At the optB86b-vdW level, a bilayer of PtSSe (S-Pt-Se from the bottom) on SnS2 sliding from AbC AbC to AbC BcA stacking (sites lettered from the bottom, anions in capitals, strained to a common lattice) (remark: not checked against measurements) shows a lattice constant of 3.646 Å, a Δ(V_vac,top − V_vac,bottom) of 108.7 mV and a 2D ferroelectric polarization (half the magnitude of the out-of-plane dipole change per area on switching) of 0.481 pC/m.

At the harmonic transition-state theory on optB88-vdW//rev-vdW-DF2 level, the reaction RuH2(PF3)4* → RuH2(PF3)3* + PF3* on Al-terminated RuAl(100) precovered with 1.9 CH3CH(CH2)CH3 per nm² (1.61 nm² cell) (remark: the same calculation in rev-vdW-DF2 missed its lab check on clean surfaces' barriers; an adsorbed state may be short-lived; may be too fast, as any rise to the separated fragments isn't counted; further bonds break past the saddle) shows a log10 of the forward rate coefficient in s⁻¹ at 200 °C of 8.9, a log10 of the forward rate coefficient in s⁻¹ at 300 °C of 9.7 and a log10 of the forward rate coefficient in s⁻¹ at 400 °C of 10.3.

At the r2SCAN+rVV10//rev-vdW-DF2 level, the reaction Si3H8* → SiH3SiH2SiH2* + H* on Co/Si-terminated CoSi(100) precovered with 8.5 Cl per nm² (1.17 nm² cell) (remark: not checked against measurements; the surface itself rearranges; it may split as it lands; the layer rearranges into a higher form than its reference, and a lower one may exist; the slab's lower magnetic state isn't used) shows an energy of reaction with all species adsorbed separately of 0.54 eV.

According to r2SCAN+rVV10, a single Hf adatom at an A step (with a square microfacet) of Re(0001) (remark: this method missed its lab check on metal adatoms) has an adsorption energy at the base of the step, with respect to an isolated atom (negative means binding) of -7.836 eV.

According to PBEsol on HSE06 geometries, Pt substituting for Si in β-silicon carbide (3C polytype, charge -1, spin 3/2, about Td symmetry, nucleus: Si with 4 C at 1.87 to 1.89 Å, 6.17 Å from the atom with the most spin, mean of 12 alike) (remark: the isotropic part lacks core polarization) has an A_iso(²⁹Si) of -0.45 MHz and a b(²⁹Si) (A∥ = a + 2b) of -0.32 MHz.

At the HSE06 ΔSCF on r2SCAN+rVV10 geometries level, an O atom (in C6O5W; bonded to C, and to Al of the surface; O-C 1.21 Å, O-surface Al 1.94 Å) of reacted W(CO)6 (split into C6O5W (on Al and N) and O (on Al)) on bare (101̄0) face of AlN (coverage 1.08 per nm²) (remark: its lab check passed, but had no case like this; other products may be lower) shows an O 1s core ionization energy (relative to the vacuum level of the surface with no adsorbate, calibrated using one experimental peak) of 537.86 eV.

At the LAK on r2SCAN geometries level, Pmc21 MgZnO₂ doped with 2.6×10^21 cm^-3 Sn on Zn sites (12.5% substitution) (ordered alloy, periodic array of neutral dopants, at the undoped r2SCAN lattice, no spin-orbit coupling) (remark: not checked against measurements; the host is distorted throughout the cell) shows a theoretical band center of the Sn s-derived in-gap state above the valence band edge of 1.62 eV, a theoretical low-energy edge of the Sn s gap level, E − EV of 1.41 eV, a theoretical energy of the top of the Sn s gap level above Ev of 1.77 eV, a degree of filling of the Sn s level within the gap of 100 % and a Sn-atom weight of the Sn s gap level of 29 %.

At the G0W0@ωB97X-D3(BJ)//ωB97X-D3(BJ) level, gaseous ZrH(vinyl)3 (name: hydridotrivinylzirconium) (remark: not checked against measurements) shows an electron binding energy of occupied level 1, numbered downward from the highest with degenerate levels taken together of 9.4 eV, an electron binding energy of occupied level 2, numbered downward from the highest with degenerate levels taken together of 9.6 eV, an electron binding energy of occupied level 3, numbered downward from the highest with degenerate levels taken together of 9.7 eV, an electron binding energy of occupied level 4, numbered downward from the highest with degenerate levels taken together of 10.1 eV, an electron binding energy of occupied level 5, numbered downward from the highest with degenerate levels taken together of 10.9 eV and an electron binding energy of occupied level 6, numbered downward from the highest with degenerate levels taken together of 14.0 eV.

According to r2SCAN meta-GGA, an O atom (bonded to 3 In and 1 Zn; 2.65 Å from the defect) at an O vacancy with one H 2.8 Å away (charge -1; as H on metal; the missing O was bonded to 2 In and 1 Zn; the metals nearest to the vacant site are In at 1.8 Å, Zn at 1.9 Å, In at 2.5 Å, Zn at 2.7 Å and In at 3.6 Å) in indium zinc oxide (amorphous, 5 In per 1 Zn) (remark: not checked against measurements; a learned potential made the glass; it may ionize in a larger cell; metals trap two of the electrons, and in HSE06 such forms are almost never as stable as charge +1; without the cell's charged background, about 0.2 eV higher per unit of positive charge; with the core hole its sign may differ) has an O 1s XPS binding energy shift (initial-state approximation) referenced to the mean of all O sites in the defect-free film of 0.14 eV and an initial-state ΔBE(O 1s) vs. the same atom without the defect of 0.10 eV.

According to HSE06 on r2SCAN geometries, a Zn atom (bonded to 5 O at 1.89 to 2.48 Å) in amorphous indium gallium zinc oxide with an atomic ratio of In:Ga:Zn = 3:2:1 (defect-free, quenched sample 8) (remark: such values missed their lab check; a learned potential made the glass) has a ⁶⁷Zn quadrupole coupling constant (C_Q) of -34.4 MHz.

At the r2SCAN meta-GGA level, In-for-Ti substitution in amorphous Ti₄₂Si₈N₅₀ (mean over sites) (remark: not checked against measurements; a learned potential made the glass) shows a substitution energy relative to bulk In and bulk Ti of 3.82 eV.

According to rev-vdW-DF2, the band of the symmetric N-H stretch of weakly hydrogen-bonded NH2 bonded to Hf and Si (one mode per cell) at the reacting site after the step N-Hf(NH2)(NEtMe)2* + NH3 → N-Hf(NH2)2(NEtMe)* + HNEtMe (earlier: Hf(NEtMe)4 binds at N-H and loses NEtMe as HNEtMe, then NH3 replaces the grafted group's NEtMe with NH2, releasing HNEtMe) on β-Si₃N₄(0001) covered with NH₂ (6.0 nm⁻²) and NH (6.0 nm⁻²) (1.5 nm² cell) (remark: such values missed their lab check in r2SCAN+rVV10; the product may have lower forms) has a harmonic frequency of 3346 cm-1.